Crystal; Symmetry; System; Functional; Result
rhombohedral RbNbO3; R3m, #160; in the KNbO3 lattice; PBEsol; "lowest zone-center optical phonon frequency (negative if imaginary) 165.7 cm-1; average ε_∞ 5.808; static refractive index n(0) averaged over directions 2.410; optical birefringence (extraordinary minus ordinary) -0.083"
trigonal NbTaSi2C4; P3m1, #156; ε_[11-20] = -2.4%, uniaxial; r2SCAN; lowest zone-center optical phonon frequency (negative if imaginary) 78.12 cm-1
orthorhombic In3AlAs3Sb; Pmm2, #25; -; PBEsol; lowest zone-center optical phonon frequency (negative if imaginary) 38.85 cm-1
Bi12SnO20; I23; -3.6% uniaxial strain along [111]; PBEsol; lowest zone-center optical phonon frequency (negative if imaginary) 44.87 cm-1
rhombohedral Ti2CuAl3; R-3m, #166; +2.25% equibiaxial strain in (11-20), other strain components zero; HSE06; lowest zone-center optical phonon frequency (negative if imaginary) 110.6 cm-1
trigonal GaB3N3As; P3m1, #156; -; PET-OMAD-S (machine-learned potential); lowest zone-center optical phonon frequency (negative if imaginary) 116.4 cm-1
monoclinic NaYAs2O7; C2, #5; ε_[100] = -1%, uniaxial; PBEsol; "lowest zone-center optical phonon frequency (negative if imaginary) 26.78 cm-1; average ε_∞ 3.131; static refractive index n(0) averaged over directions 1.770"
ZrTi2Se6; R-3; +4.5% biaxial strain in the (0001) plane; optB88-vdW; lowest zone-center optical phonon frequency (negative if imaginary) 24.15 cm-1
tetragonal CrCu3As2; P-4m2, #115; -; r2SCAN; lowest zone-center optical phonon frequency (negative if imaginary) 60.76 cm-1
LiN3; R-3m; -; BLYP+D3(BJ); lowest zone-center optical phonon frequency (negative if imaginary) 128.4 cm-1
monoclinic Hf2ZrSSe5; Cm, #8; -; HSE06+D3; lowest zone-center optical phonon frequency (negative if imaginary) 57.00 cm-1
AlB2-type VB2; P6/mmm, #191; ε_[0001] = +1.5%, uniaxial; MACE-MPA-0 (machine-learned potential); lowest zone-center optical phonon frequency (negative if imaginary) 431.8 cm-1
monoclinic ZnC4H4S4; C2, #5; -; PBEsol; "lowest zone-center optical phonon frequency (negative if imaginary) 63.28 cm-1; average ε_∞ 3.873; static refractive index n(0) averaged over directions 1.968"
solid hydrogen peroxide (HO); P41212; -; vdW-DF-cx; lowest zone-center optical phonon frequency (negative if imaginary) 110.0 cm-1
trigonal TiSnS4; P3m1, #156; (0001) in-plane biaxial strain of -2%; r2SCAN+D3(BJ); lowest zone-center optical phonon frequency (negative if imaginary) 26.73 cm-1
trigonal SnIn4Te7; P-3m1, #164; -; rVV10; lowest zone-center optical phonon frequency (negative if imaginary) -25.54 cm-1